Simulation summary

InOSeY in No. 160
functional: PBEsol
density: 5.489 g/cm³
mean distance to the nearest neighbour: 2.520 Å
lattice constant a: 3.705 Å
lattice constant c: 22.80 Å
mean distance from the In site to its 6 nearest neighbours: 3.270 Å

NaAgS in Pnma, at 8 GPa
functional: PBE
density: 5.206 g/cm³
mean distance to the nearest neighbour: 2.596 Å
shortest distance from Na to its first shell of neighbours: 2.752 Å
longest distance from Na to its first shell of neighbours: 3.093 Å
change in volume: -28.73 %

Ga3AlP4 in P3m1
functional: r2SCAN
density: 3.679 g/cm³
mean distance to the nearest neighbour: 2.360 Å
lattice constant a: 3.847 Å
lattice constant c: 12.68 Å
mean distance from the P site to its 4 nearest neighbours: 2.363 Å

N5Nb2Ta2Ti in No. 139
functional: PBEsol
density: 10.75 g/cm³
mean distance to the nearest neighbour: 2.139 Å
lattice constant a: 3.069 Å
lattice constant c: 21.84 Å
mean distance from the Ti site to its 6 nearest neighbours: 2.129 Å

CoPtAl2 in P4/mmm
functional: PBE
density: 9.620 g/cm³
mean distance to the nearest neighbour: 2.551 Å
lattice constant a: 3.002 Å
lattice constant c: 5.898 Å
mean distance from the Pt site to its 8 nearest neighbours: 2.659 Å

N5Nb3Zr2 in No. 166
functional: LDA
density: 8.156 g/cm³
mean distance to the nearest neighbour: 2.202 Å
lattice constant a: 3.134 Å
lattice constant c: 38.15 Å
mean distance from the Nb site to its 6 nearest neighbours: 2.194 Å

AgMo in No. 166
functional: PBE
density: 10.27 g/cm³
mean distance to the nearest neighbour: 2.770 Å
lattice constant a: 2.770 Å
lattice constant c: 14.87 Å
shortest distance from Mo to another atom: 2.770 Å

ordered In0.5Al0.5N in No. 33
functional: r2SCAN
density: 5.538 g/cm³
mean distance to the nearest neighbour: 1.954 Å
lattice constant a: 5.715 Å
lattice constant b: 6.647 Å
lattice constant c: 5.361 Å
shortest distance from In to another atom: 2.152 Å